Simulation summary

Compound, Case, Method, Remark, Result
surface step Cu(CH₃N(CH₃)CH₂C(CH₃)O)* → Cu* + CH₃N(CH₃)CH₂C(CH₃)O* on the Al/Cu-terminated η2-CuAl(001) surface (axes b < c < a), -, rev-vdW-DF2, this method missed its lab check; the saddle has no imaginary mode on a rigid slab, Ea from the adsorbed reactant 0.62 eV
(CH₃)₂NNH₂(ads) → CH₃N(CH₂)NH₂(ads) + H(ads) on Ru(0001) with 2.9 nm⁻² of preadsorbed trimethylenemethane, "1.02 nm² cell, tmm: trimethylenemethane", r2SCAN+rVV10//rev-vdW-DF2, "the same calculation in rev-vdW-DF2 missed its lab check on clean surfaces' barriers; the barrier may be too high, as the path starts above the reactants' lowest state", "Ea from the adsorbed reactant 1.02 eV; transition-state level on the energy profile, with the gas-phase reactant as zero 0.15 eV; transition-state destabilisation relative to the clean surface, both energies referenced to the gas (positive = less stable) 1.67 eV"
splitting of adsorbed H₂ into 2 adsorbed hydrogen atoms on the rhodium (211) surface carrying 2.8 CH₂CHCH₂ species per square nanometer, 1.07 nm² cell, r2SCAN+rVV10//rev-vdW-DF2, "the same calculation in rev-vdW-DF2 missed its lab check on clean surfaces' barriers; an adsorbed state may be short-lived; it may split as it lands; the barrier may be too high, as the path starts above the reactants' lowest state; the slab's lower magnetic state isn't used", Ea from the adsorbed reactant 0.22 eV
CCCH₂CH₂CH(O)CO(ads) → CCCH₂CH₂CH(C)O(ads) + O(ads) on the Ir(100) surface, -, RPBE//rev-vdW-DF2, -, Ea from the adsorbed reactant 1.45 eV
reaction Zr(MeCp)* → Zr(cyclo[C(CH3)CHCCHCH])* + H* on Al-terminated D023-ZrAl3(110), -, optB88-vdW//rev-vdW-DF2, the same calculation in rev-vdW-DF2 missed its lab check, Ea from the adsorbed reactant 1.86 eV
reaction CH3C(CH2)CH2* → tmm* + H* on Al/Ru-terminated RuAl(110), tmm: trimethylenemethane, RPBE//rev-vdW-DF2, "a stray imaginary mode, so a lower structure may lie near", Ea from the adsorbed reactant 0.70 eV
formation of N(CH₃)₂* and NH₂* from (CH₃)₂NNH₂* on molybdenum (110) precovered with NH at an areal density of 10.7 × 10¹⁴ cm⁻², 1.12 nm² cell, optB88-vdW//rev-vdW-DF2, the same calculation in rev-vdW-DF2 missed its lab check on clean surfaces' barriers; further bonds break past the saddle, Ea from the adsorbed reactant 0.72 eV
reaction Ni(dmap)2* → Ni(dmap)* + dmap* on Ni/Si-terminated NiSi(111) precovered with 3.9 I per nm², "1.54 nm² cell, dmap: 1-dimethylamino-2-propoxide", optB88-vdW//rev-vdW-DF2, the same calculation in rev-vdW-DF2 missed its lab check on clean surfaces' barriers, Ea from the adsorbed reactant 0.39 eV
reaction Cu(P(CH3)3)(acac)* → Cu(CH3C(O)CHC(CH2)O)(P(CH3)3)* + H* on Al-terminated θ-CuAl2(001) precovered with 16.4 H per nm², "1.83 nm² cell, acac: acetylacetonate", rev-vdW-DF2, "this method missed its lab check on clean surfaces' barriers; the surface itself rearranges; a bond is so stretched that an adsorbate may be little more than its pieces; the layer rearranges into a higher form than its reference, and a lower one may exist; an adsorbed state may be short-lived; it may split as it lands; may include a further rebuilding of the surface; a lower path, on which other bonds change too, may exist", Ea from the adsorbed reactant 1.93 eV
the reaction Al(Me-amd)Cl* → AlCl* + Me-amd* on Al-terminated NiAl(100), "Me-amd: N,N'-dimethylacetamidinate", RPBE//rev-vdW-DF2, -, Ea from the adsorbed reactant 0.47 eV
"dissociation of adsorbed WO₂F₂ into adsorbed WO₂F and F on O-covered, Si-terminated tetragonal WSi₂(112) (4.8 O nm⁻²)", 1.24 nm² cell, RPBE//rev-vdW-DF2, "the surface itself rearranges; the barrier may be too high, as the path starts above the reactants' lowest state; the saddle has no imaginary mode on a rigid slab", "Ea from the adsorbed reactant 0.55 eV; Ea of the reverse step, with the products adsorbed apart as the reference 0.96 eV"
cyclo[C(CH)CCHCHCH](a) → cyclo[C(CH)CCCHCH](a) + H(a) step on a Ni₂Al₃(101̄1) slab with Al termination, -, r2SCAN+rVV10//rev-vdW-DF2, the same calculation in rev-vdW-DF2 missed its lab check, Ea from the adsorbed reactant 1.41 eV
elementary step SiH₃CH₃* → SiH₂CH₃* + H* on the Cp-precovered (4.0 per nm²) Si-terminated CoSi₂(111) surface, 1.49 nm² cell, RPBE//rev-vdW-DF2, "the layer has a lower arrangement that the search missed; the barrier may be too high, as the path starts above the reactants' lowest state; the saddle is mainly another motion than the bond's breaking; the reactant is unbound in this method, so this means little", Ea from the adsorbed reactant 1.86 eV
dissociation of adsorbed NbF₅ into NbF₄* and F* on Si-terminated NbSi₂(101̄2) bearing 6.5 CH₃ per nm², 1.53 nm² cell, rev-vdW-DF2, "this method missed its lab check on clean surfaces' barriers; the surface itself rearranges; an adsorbed state may be short-lived; the layer rearranges into a higher form than its reference, and a lower one may exist; may include a further rebuilding of the surface; only an estimate, as no saddle converged", Ea from the adsorbed reactant 1.06 eV